First-principles data

BLYP predicts that ScInS2 (space group R3m) (-3.6% biaxial strain in the (0001) plane, other dimensions held) has a total energy per atom referenced to zero strain of 23.06 meV per atom and an average of the two in-plane principal stresses (tension taken as positive) of -4.441 GPa. PET-MAD-S 1.6 (machine-learned potential) predicts that rhombohedral In5As4Sb (space group R3m, #160) (-0.75% uniaxial strain along [11-20]) has a total energy per atom referenced to zero strain of 0.338 meV per atom and a stress along the uniaxial loading direction (positive for tension) of -0.479 GPa. PET-OMAD-S (machine-learned potential) predicts that orthorhombic Y2ScRh3Ni3In3 (space group Imm2, #44) (+1% biaxial strain in the (010) plane, other dimensions held) has a total energy per atom referenced to zero strain of 2.930 meV per atom and an average of the two in-plane principal stresses (tension taken as positive) of 2.745 GPa. r2SCAN predicts that Ca2V2O7 (space group P-1) (+1.5% uniaxial strain along [010]) has a total energy per atom referenced to zero strain of 1.101 meV per atom and a stress along the uniaxial loading direction (positive for tension) of 1.774 GPa. LDA predicts that TiSnS4 (space group P3m1) (-1% biaxial strain in the (0001) plane) has a total energy per atom referenced to zero strain of 2.181 meV per atom and an average of the two in-plane principal stresses (tension taken as positive) of -1.789 GPa. TM predicts that tetragonal GaAl4P5 (space group I-4, #82) (+1% biaxial strain in the (110) plane) has a total energy per atom referenced to zero strain of 1.962 meV per atom and an average of the two in-plane principal stresses (tension taken as positive) of 1.550 GPa. r2SCAN predicts that hexagonal aluminum antimonide (space group P6_3/mmc, #194) (+2% biaxial strain in the (0001) plane) (remark: doubtful) has a total energy per atom referenced to zero strain of 3.480 meV per atom. LDA gives 1T-hafnium diselenide (+1.5% shear strain between [1-100] and [0001]) a total energy per atom referenced to zero strain of 0.261 meV per atom and a shearing stress (τ) of 0.244 GPa. PET-OMAD-S (machine-learned potential) gives trigonal InGaP2 (space group P3m1, #156) (-2.25% uniaxial strain along [1-100]) a total energy per atom referenced to zero strain of 3.327 meV per atom and a stress along the uniaxial loading direction (positive for tension) of -2.070 GPa. PBEsol predicts that rhombohedral zinc silicon nitride (space group R-3m, #166) (+1.5% uniaxial strain along [0001], other dimensions held) has a total energy per atom referenced to zero strain of 2.583 meV per atom and a stress along the uniaxial loading direction (positive for tension) of 7.255 GPa. SevenNet-0 (machine-learned potential) gives LaYMo2N6 (space group Amm2) (-2.25% biaxial strain in the (010) plane) a total energy per atom referenced to zero strain of 6.143 meV per atom and an average of the two in-plane principal stresses (tension taken as positive) of -2.965 GPa. r2SCAN predicts that RbKPdBr4 (space group Pmmm) (+1.12% shear strain between [001] and [100]) has a total energy per atom referenced to zero strain of 0.094 meV per atom and a shearing stress (τ) of 0.075 GPa. r2SCAN gives trigonal Hg3Zn5S5Se3 (space group P3m1, #156) (+2.4% biaxial strain in the (0001) plane) a total energy per atom referenced to zero strain of 8.608 meV per atom and an average of the two in-plane principal stresses (tension taken as positive) of 2.430 GPa. LDA gives trigonal Hg3SSe2 (space group P3m1, #156) (-2.4% uniaxial strain along [11-20]) a total energy per atom referenced to zero strain of 1.927 meV per atom and a stress along the uniaxial loading direction (positive for tension) of -0.987 GPa. PBEsol predicts that trigonal Be3Zn3S5Se (space group P3m1, #156) (+2% biaxial strain in the (0001) plane) has a total energy per atom referenced to zero strain of 6.991 meV per atom and an average of the two in-plane principal stresses (tension taken as positive) of 3.175 GPa. r2SCAN predicts that wurtzite magnesium telluride (-2% uniaxial strain along [11-20]) has a total energy per atom referenced to zero strain of 1.634 meV per atom and a stress along the uniaxial loading direction (positive for tension) of -0.780 GPa. r2SCAN predicts that lonsdaleite germanium (-2% uniaxial strain along [1-100]) has a total energy per atom referenced to zero strain of 4.204 meV per atom and a stress along the uniaxial loading direction (positive for tension) of -2.965 GPa. r²SCAN+D3(BJ)+SOC gives Ba4BiAsO8 (space group Cmmm) (+1.5% uniaxial strain along [100], other dimensions held) a total energy per atom referenced to zero strain of 1.956 meV per atom and a stress along the uniaxial loading direction (positive for tension) of 2.473 GPa. r²SCAN+D3(BJ) predicts that hexagonal Ga2TeSe (space group P-6m2, #187) (+1.2% uniaxial strain along [11-20]) has a total energy per atom referenced to zero strain of 0.987 meV per atom and a stress along the uniaxial loading direction (positive for tension) of 0.960 GPa. vdW-DF2 gives trigonal GaAl3N2P2 (space group P3m1, #156) (+1.5% biaxial strain in the (0001) plane) a total energy per atom referenced to zero strain of 4.473 meV per atom and an average of the two in-plane principal stresses (tension taken as positive) of 2.896 GPa. GFN1-xTB (tight binding) gives trigonal InGa5As6 (space group P31m, #157) (+3% uniaxial strain along [11-20], other dimensions held) a total energy per atom referenced to zero strain of 6.512 meV per atom and a stress along the uniaxial loading direction (positive for tension) of 2.817 GPa. r2SCAN predicts that tetragonal Cu2AlBS4 (space group I-4, #82) (-0.8% biaxial strain in the (001) plane) has a total energy per atom referenced to zero strain of 0.854 meV per atom and an average of the two in-plane principal stresses (tension taken as positive) of -1.077 GPa. r²SCAN+D3(BJ) gives chalcopyrite cadmium tin arsenide (+3% uniaxial strain along [110], other dimensions held) a total energy per atom referenced to zero strain of 7.266 meV per atom and a stress along the uniaxial loading direction (positive for tension) of 2.725 GPa. PET-OMat-S (machine-learned potential) gives trigonal Be2CdZn3Te6 (space group P3m1, #156) (+1.5% shear strain between [1-100] and [11-20]) a total energy per atom referenced to zero strain of 0.430 meV per atom and a shearing stress (τ) of 0.336 GPa.